Simulation summary

At the harmonic transition-state theory on r²SCAN+rVV10//rev-vdW-DF2 level, the reaction MoOCl2* → MoOCl* + Cl* on Si-terminated hexagonal MoSi2(10-11) (remark: the same calculation in rev-vdW-DF2 missed its lab check on barriers) shows a log10(k_1/s⁻¹), forward step, T = 200 °C of 4.3, a log10(k_1/s⁻¹), forward step, T = 300 °C of 5.8, a log10(k_1/s⁻¹), forward step, T = 400 °C of 6.8 and a log10 of the reverse reaction rate per site in s⁻¹ at unit coverages and 300 °C of 5.2. At the harmonic transition-state theory on rev-vdW-DF2 level, the elementary step CH2NH2* + * → CH2* + NH2* on Ru(0001) (remark: this method missed its lab check on barriers) shows a log10(k_1/s⁻¹), forward step, T = 200 °C of 3.4, a log10(k_1/s⁻¹), forward step, T = 300 °C of 5.4, a log10(k_1/s⁻¹), forward step, T = 400 °C of 6.7 and a log10 of the reverse reaction rate per site in s⁻¹ at unit coverages and 300 °C of 0.3. At the harmonic transition-state theory on RPBE//rev-vdW-DF2 level, SiN* → N* + Si* on Ni-terminated δ-Ni2Si(100) (b < a < c setting) shows a log10(k_1/s⁻¹), forward step, T = 200 °C of 2.7, a log10(k_1/s⁻¹), forward step, T = 300 °C of 4.4 and a log10(k_1/s⁻¹), forward step, T = 400 °C of 5.7. At the harmonic transition-state theory on rev-vdW-DF2 level, the reaction CNH* → NH* + C* on Si-terminated TiSi(210) (axes b < c < a) (remark: this method missed its lab check on barriers) shows a log10(k_1/s⁻¹), forward step, T = 200 °C of 0.2, a log10(k_1/s⁻¹), forward step, T = 300 °C of 2.5 and a log10(k_1/s⁻¹), forward step, T = 400 °C of 4.1. According to harmonic transition-state theory on r²SCAN+rVV10//rev-vdW-DF2, COH(ads) → CO(ads) + H(ads) on the Ir(111) surface (remark: the same calculation in rev-vdW-DF2 missed its lab check on barriers) has a log10(k_1/s⁻¹), forward step, T = 200 °C of 2.1, a log10(k_1/s⁻¹), forward step, T = 300 °C of 4.0, a log10(k_1/s⁻¹), forward step, T = 400 °C of 5.3 and a log10 of the reverse reaction rate per site in s⁻¹ at unit coverages and 300 °C of -4.2. According to harmonic transition-state theory on rev-vdW-DF2, cleavage of chlorine from surface-bound WOCl3, with WOCl2 and Cl both staying adsorbed, on tetragonal WSi2(112) terminated by silicon (remark: this method missed its lab check on barriers; the surface itself rearranges) has a log10(k_1/s⁻¹), forward step, T = 200 °C of 12.4, a log10(k_1/s⁻¹), forward step, T = 300 °C of 12.5 and a log10(k_1/s⁻¹), forward step, T = 400 °C of 12.5. At the harmonic transition-state theory on r²SCAN+rVV10//rev-vdW-DF2 level, SiH3SiH2(ads) → SiH3(ads) + SiH2(ads) on C49-TiSi2(021) (Si termination, a < c < b) (remark: the same calculation in rev-vdW-DF2 missed its lab check on barriers) shows a log10(k_1/s⁻¹), forward step, T = 200 °C of 7.9, a log10(k_1/s⁻¹), forward step, T = 300 °C of 8.8, a log10(k_1/s⁻¹), forward step, T = 400 °C of 9.4 and a log10 of the reverse reaction rate per site in s⁻¹ at unit coverages and 300 °C of 3.1. At the harmonic transition-state theory on optB88-vdW//rev-vdW-DF2 level, the surface reaction CH3OH(ads) + Cl(ads) → CH3O(ads) + HCl(ads) on Rh(211) (remark: the same calculation in rev-vdW-DF2 missed its lab check on barriers; freeing the products takes more than this barrier; only an estimate, as no saddle converged; a reactant or product has no intact minimum) shows a log10 of the forward rate coefficient in s⁻¹ per surface site at 200 °C, for unit coverages of the reactants of 0.6, a log10 of the forward rate coefficient in s⁻¹ per surface site at 300 °C, for unit coverages of the reactants of 2.9 and a log10 of the forward rate coefficient in s⁻¹ per surface site at 400 °C, for unit coverages of the reactants of 4.4. According to harmonic transition-state theory on optB88-vdW//rev-vdW-DF2, the elementary step RuO3(OH)(ads) + H(ads) → RuO3(ads) + H2O(ads) on the Al-terminated (100) surface of RuAl (remark: the same calculation in rev-vdW-DF2 missed its lab check on barriers; a much lower path may exist; probably too high; only an estimate, as no saddle converged) has a log10 of the forward rate coefficient in s⁻¹ per surface site at 200 °C, for unit coverages of the reactants of -10.0, a log10 of the forward rate coefficient in s⁻¹ per surface site at 300 °C, for unit coverages of the reactants of -5.7, a log10 of the forward rate coefficient in s⁻¹ per surface site at 400 °C, for unit coverages of the reactants of -2.6 and a log10 of the reverse reaction rate per site in s⁻¹ at unit coverages and 300 °C of 4.1. According to harmonic transition-state theory on r²SCAN+rVV10//rev-vdW-DF2, CH2NH(ads) → CHNH(ads) + H(ads) on the W(110) surface (remark: the same calculation in rev-vdW-DF2 missed its lab check on barriers) has a log10(k_1/s⁻¹), forward step, T = 200 °C of 10.9, a log10(k_1/s⁻¹), forward step, T = 300 °C of 11.3, a log10(k_1/s⁻¹), forward step, T = 400 °C of 11.6, a log10 of the reverse reaction rate per site in s⁻¹ at unit coverages and 300 °C of 2.8 and a log10 of the reactive uptake coefficient per gas-surface collision at T = 300 °C of 0.0. According to harmonic transition-state theory on rev-vdW-DF2, the reaction Ta(HN(CH3)2)(N(CH3)2)(NH2)* → Ta(N(CH3)2)(NH2)* + HN(CH3)2* on N-terminated ε-TaN(10-11) (remark: this method missed its lab check on barriers) has a log10(k_1/s⁻¹), forward step, T = 200 °C of 6.3, a log10(k_1/s⁻¹), forward step, T = 300 °C of 7.7, a log10(k_1/s⁻¹), forward step, T = 400 °C of 8.8 and a log10 of the reverse reaction rate per site in s⁻¹ at unit coverages and 300 °C of 1.5. According to harmonic transition-state theory on RPBE//rev-vdW-DF2, the reaction AlI* → Al* + I* on Mo(111) (remark: the saddle is mainly another motion than the bond's breaking) has a log10(k_1/s⁻¹), forward step, T = 200 °C of 11.3, a log10(k_1/s⁻¹), forward step, T = 300 °C of 11.4, a log10(k_1/s⁻¹), forward step, T = 400 °C of 11.5, a log10 of the reverse reaction rate per site in s⁻¹ at unit coverages and 300 °C of 6.6 and a log10 of the reactive uptake coefficient per gas-surface collision at T = 300 °C of 0.0.